DFT results

crystal; symmetry; method; density of states at the Fermi level [per eV per atom]
CuAg2Zn; P4mm, tetragonal; DFT-r2SCAN; 0.26
LaNi4Au8; I4/mmm, tetragonal; DFT-r2SCAN; 0.49
NiZn5; Amm2, orthorhombic; DFT-r2SCAN; 0.32
Pd4Bi; Imma, orthorhombic; DFT-r2SCAN; 0.82
CrTh2N3; Immm, orthorhombic; DFT-r2SCAN; 0.12
Tl2AgPdF6; I4/m, tetragonal; DFT-r2SCAN; 0.13
Y16Ru5In14; P2/m, monoclinic; DFT-r2SCAN; 0.58
Pd8SnAs2; C2/m, monoclinic; DFT-r2SCAN; 0.38
Co5Pt; Amm2, orthorhombic; DFT-r2SCAN; 0.79
Fe5Ge; Cmmm, orthorhombic; DFT-r2SCAN; 0.54
MoNi12Al3; P4/mmm, tetragonal; DFT-r2SCAN; 0.43
Y5PtAu4; P4/mmm, tetragonal; DFT-r2SCAN; 0.54
ZrTiV4; I-4m2, tetragonal; DFT-r2SCAN; 1.65
Pd8Zn2Se; Immm, orthorhombic; DFT-r2SCAN; 0.36
ZrFe4Al; F-43m, cubic; DFT-r2SCAN; 0.72
Y2Ag2Ga3; Cmcm, orthorhombic; DFT-r2SCAN; 0.62